First-principles data

[rev-vdW-DF2] SiH₃OC(CH₃)(CHC(CH₃)(O)) adsorbed on the Rh (211) facet (remark: a lower, chelated state may have been missed): shortest bond from adsorbate C to surface Rh = 2.10 Å, shortest bond from adsorbate O to surface Rh = 2.08 Å, longest C-C bond length within the adsorbate = 1.51 Å, longest C-O bond length within the adsorbate = 1.44 Å, O-Si bond length within the adsorbate = 1.70 Å, longest Si-H bond length within the adsorbate = 1.49 Å